DFT results

Q: What does HLE16 give for Ga₃B₄P₇ (I4̄m2, #119) (at p = 6 GPa)?
A: The computed direct band gap is 1.089 eV.

Q: What does HSEsol give for zirconium ruthenium zinc germanide (ZrRu₄Zn₂Ge) (P4/mmm, #123)?
A: The computed bandgap is 0.00 eV.

Q: What does r²SCAN give for KNaCdSe2 (I-4m2) (on the lattice of KNaCdTe2)?
A: The computed direct band gap is 1.481 eV.

Task: estimate the MACE-MPA-0 (machine-learned potential) result for zinc indium tin oxide (ZnIn₂SnO₆) (R3, #146) (-2.4% uniaxial strain parallel to [0001]).
Answer: E(ε) − E(0) 3.525 meV/atom and axial stress under uniaxial loading (tensile positive) -3.746 GPa

Q: What does HSE06+BSE give for spinel zinc gallate (Fd3̄m, #227) (at p = 3 GPa)?
A: The RI at 589 nm (incl. excitons) is 1.958.
In experiments on ZnGa2O4 (spinel, Fd-3m) at ambient pressure, the refractive index is 2.074 (single crystal, at 300 nm, ellipsometry).

Q: What does GGA-PBEsol give for AgZrPO₅ (C2/c, #15)?
A: The average electron effective mass is 0.55 mₑ.

Task: estimate the GGA-PBEsol result for Sr₃AsFBr₂ (P4/mmm, #123).
Answer: lowest optical-branch frequency at the BZ center (negative for an imaginary mode) -159.7 1/cm, mean clamped-ion dielectric constant 4.565 and zero-frequency electronic refractive index (directional average) 2.137

Q: What does r²SCAN give for intermetallic Ta₂MoPt (Fm3̄m, #225)?
A: The crystallographic density Dx is 16.31 g cm⁻³, the mean distance to the closest neighbouring atom is 2.785 Å, the lattice parameter a is 6.431 Å and the ⟨dNN⟩ (Ta site, 8-fold coordination) is 2.785 Å.